First-principles data

Task: estimate the r²SCAN result for tetragonal Ba3BN3 (P4/mmm, #123).
Answer: formation energy -1.01 eV/atom

Q: What does r²SCAN give for hexagonal LaPdGe (P63/mmc, #194)?
A: The formation energy is -1.00 eV/atom.

Q: What does GGA-PBEsol give for Zn3SeTe2 (P3m1)?
A: The formation energy is -0.47 eV/atom.

Task: estimate the r²SCAN result for tetragonal W2Se5O (I4/mmm, #139).
Answer: formation energy -0.14 eV/atom

Q: What does vdW-DF3-opt2 give for monoclinic SnGe3 (Cm, #8)?
A: The formation energy is 0.04 eV/atom.

Q: What does HSE give for monoclinic HfNbTa2C4 (P2/m, #10) (remark: doubtful: it includes the strain energy of another functional's geometry)?
A: The formation energy is -0.83 eV/atom.

Task: estimate the r²SCAN+D3(BJ) result for AlSe (C2/m).
Answer: formation energy -0.75 eV/atom

Task: estimate the HSE result for SrCd2Si2 (I4/mmm) (remark: doubtful: it includes the strain energy of another functional's geometry).
Answer: formation energy -0.21 eV/atom

Task: estimate the GGA-PBEsol result for Au2ZnGeTe4 (I-4).
Answer: formation energy -0.09 eV/atom

Task: estimate the TM result for NaBC (P63/mmc) (remark: doubtful: it includes the strain energy of another functional's geometry).
Answer: formation energy -0.07 eV/atom

Q: What does DFT-LDA give for orthorhombic ScTiAu2 (Pmma, #51) (remark: doubtful: it includes the strain energy of another functional's geometry)?
A: The formation energy is -0.61 eV/atom.

Task: estimate the GGA-PBEsol result for hexagonal SrPtP (P63/mmc, #194).
Answer: formation energy -1.12 eV/atom

Task: estimate the DFT-LDA result for tetragonal KNaCdSnS4 (I-4, #82).
Answer: formation energy -0.91 eV/atom

Q: What does r²SCAN+SOC give for orthorhombic ZrTi3 (Cmcm, #63)?
A: The formation energy is 0.05 eV/atom.

Q: What does r²SCAN give for trigonal Cd5HgTe6 (P3m1, #156)?
A: The formation energy is -0.50 eV/atom.

Task: estimate the HSE result for rhombohedral BeCd3S2Se2 (R3m, #160).
Answer: formation energy -0.51 eV/atom

Task: estimate the HSE result for triclinic Os2AlInO8 (P-1, #2) (remark: doubtful).
Answer: formation energy -1.48 eV/atom

Task: estimate the r²SCAN result for ScIn2N3 (Imm2).
Answer: formation energy -0.70 eV/atom

Task: estimate the GGA-PBEsol result for AuAlSe2 (C2/c).
Answer: formation energy -0.49 eV/atom

Task: estimate the GGA-PBEsol result for Zr3MoPt2 (P4/mmm).
Answer: formation energy -0.68 eV/atom

Task: estimate the HSE result for hexagonal InGaYP3 (P63mc, #186) (remark: doubtful: it includes the strain energy of another functional's geometry).
Answer: formation energy -0.61 eV/atom

Q: What does DFT-LDA give for Ba2SrSeO6 (Fm-3m)?
A: The formation energy is -2.47 eV/atom.

Q: What does rMS-RPBEl give for rhombohedral AgTlSe2 (R-3m, #166)?
A: The formation energy is -0.04 eV/atom.

Task: estimate the DFT-LDA result for Na4OCl2 (I4/mmm).
Answer: formation energy -1.83 eV/atom